Formula; Case; Theory; Remark; Shortest Rh–Te bond length, q = 0 [Å]; Magnitude of the Rh displacement from its lattice site for defect charge 0 [Å]
monoclinic As2Te3; Rh(As) center, 4i lattice site, nearest-neighbour shell of 6 Te atoms, mean separation 2.87 Å; HSE06; this charge state isn't settled; 2.61; 0.15